First-principles data

Formula & Space group & Case & Theory & Surface energy [J/m²] \\
\hline
BaNb2MoO6 & Cmcm & (001) surface & r2SCAN & 0.99 \\
Al13 As1 P10 Se3(10$\bar{1}$0) slab & P3, trigonal & - & r2SCAN+rVV10 & 0.96 \\
Ir1 Zr1(210) slab & Pnma, orthorhombic & - & r2SCAN & 1.76 \\
B5 C2 N5(100) slab & Pmma, orthorhombic & - & r2SCAN & 0.05 \\
Ac2 Ag1 S1(010) slab & Cmcm, orthorhombic & - & r2SCAN+rVV10 & 0.76 \\
Fe6 P1 Si2(10$\bar{1}$1) slab & P$\bar{6}$2m, hexagonal & - & r2SCAN & 1.78 \\
Os3 W1 Zr3(21$\bar{3}$0) slab & R$\bar{3}$, rhombohedral & - & r2SCAN & 2.60 \\
Pt3AgSn6 & P-3m1 & (10-13) surface & r2SCAN & 0.52 \\
La2Pd2O7 & Fd-3m & (211) surface & r2SCAN & 1.35 \\
AcSi2 & P6/mmm & (11-22) surface & r2SCAN+rVV10 & 0.91 \\
Al1 Cu1 Mg3 Te5(011) slab & C222, orthorhombic & - & r2SCAN+rVV10 & 0.48 \\
As3 Fe4 Ge1 Sr2(010) slab & Pmn2$_{1}$, orthorhombic & - & r2SCAN & 0.67 \\